DFT results

Within HISS, the (100) surface of Sr2CdSb2 (space group Cmc21) (4.7 Å film) (remark: doubtful: it includes the strain energy of another functional's geometry) is found to have a surface energy γ of 0.69 J/m².

Within DFT (PBEsol), K1 Pt1 Rb1 Te2 (space group Imm2) is found to have an effective mass of electrons of 0.40 mₑ.

Within GAM, ZrNbTa2Si2 (space group P4mm) is found to have a density of states N(E) averaged over approximately E_F ± 0.4 eV of 0.459 states/eV per atom.

Within HSE12, a neutral Cu interstitial in MnS2O6F2 (space group P-3) (33-atom cell) (remark: doubtful) is found to have a calculated max. energy gap near E_F of 3.486 eV, a calculated occupied-unoccupied gap of 3.486 eV, a total magnetization of the cell of 14 μ_B and a maximum local spin moment of 4.666 μ_B.

Within r2SCAN meta-GGA, the (10-10) surface of TaW6 (space group R-3) (6.8 Å film) is found to have a mean nearest-neighbour distance of 2.647 Å, an extent of the slab's atomic coordinates along the surface normal of 5.882 Å and a shortest interatomic distance of 2.541 Å.

Ir substituting for Pt in PtAgO2 (space group C2/m) (1 in 6) was studied in PBEsol+SOC (remark: doubtful: the moment doesn't fit the electron count, so bands are partly filled on this k-mesh), where its total magnetization of the cell equals 0.501 μ_B, its maximum local spin moment equals 0.201 μ_B and its maximum on-site orbital magnetic moment (absolute value) equals 0.112 μ_B.

Within HSE06 hybrid DFT, the Ga_W defect (14-fold site) in W (space group Pm-3n) (1 in every 32 substituted) is found to have a density of states N(E) averaged over approximately E_F ± 0.4 eV of 0.318 states/eV per atom.

Bi1 C1 Y3(1 0 1) (space group P4/mbm) (film 7.9 angstroms in thickness) was studied in DFT (PBEsol), where its density of states N(E) averaged over approximately E_F ± 0.2 eV equals 0.769 states/eV per atom.

Within r2SCAN meta-GGA, the Re_Co defect in B2 CoGa (1 in every 16 substituted) is found to have an a-axis lattice constant of 2.861 Å, an average distance from the impurity site to the 8 nearest atoms of 2.526 Å and a ΔV_atom/V_atom of 1.891 %.

A (110)-oriented film of Co2 Si1 Ti1 (≈8 Å thick, Co → Fe substitution at the outermost Co sites) was studied in HSEsol, where its calculated VBM–CBM gap equals 0.00 eV.

The neutral v_Y defect in Mg1 Pd2 Y1 (space group P4/mmm) (calculated in a cell of 32 atoms) was studied in r2SCAN meta-GGA, where its density of states N(E) averaged over approximately E_F ± 0.4 eV equals 0.412 states/eV per atom.

The Cd_Al defect (next to 2 Co, 2 Ni and 4 Pt) in Al6 Co1 Ni2 Pt3 (space group C2/m) (1 in every 12 substituted) was studied in r2SCAN meta-GGA (remark: not the ground state), where its a-axis lattice constant equals 7.343 Å, its cell length b equals 12.71 Å, its unit-cell parameter c equals 4.232 Å, its average distance from the impurity site to the 8 nearest atoms equals 2.722 Å and its ΔV_atom/V_atom equals 2.111 %.

Within optB88-vdW, Al1 Ca1 Cu1(1 0 0) (space group I4/mmm) (film 4.3 angstroms in thickness) is found to have an E_vac − E_F of 3.22 eV.

Within r2SCAN meta-GGA, In1 Mo1 O4(0 0 1) (space group P2_1/c) (film 3.6 angstroms in thickness) is found to have a total magnetic moment per atom of 0.17 Bohr magnetons per atom.

Within DFT (PBEsol), Hg1 Se2 Te4 Zn5 (space group P3) is found to have a bulk modulus K of 52 GPa.

SC16 GaAs(0 0 1) (space group Pa-3) (film 3.5 angstroms in thickness) was studied in DFT (PBEsol), where its valence band maximum below the vacuum level equals 5.54 eV. When GaAs (F-43m) is measured, the ionisation energy is 5.25 eV ((001) face, c(4x4) reconstruction, work function plus Fermi level position 0.4 eV).